C14 Be₂Mo, (101̄1)-oriented surface, terminated by half a layer of Mo, with 2 Be beneath and, on the other side, terminated by half a layer of Mo, with MoBe beneath
functional: r²SCAN
avg. surface energy γs: 3.34 J/m²
mean direction-averaged surface stress (tensile positive): 2.0 N/m

Si-I, Al-vacancy complex (AlSi–VSi)
functional: HSE
remark: at or just beyond a band edge in HSE06
transition level ε(−2/−3) measured from the VBM: 1.14 eV
transition level ε(−2/−3) measured down from the CBM: 0.01 eV